Computed values

With DFT-PBE, we obtain for Os3PrB2 (P6/mmm) a density ρ of 14.56 g cm⁻³, a formation energy with respect to competing phases of 115 meV atom⁻¹ and a D(EF) of 0.52 per eV per atom.
Calculations on Ga2Hf3 (Cmmm) with DFT-r2SCAN yield a magnetic moment of 0.00 μB/atom.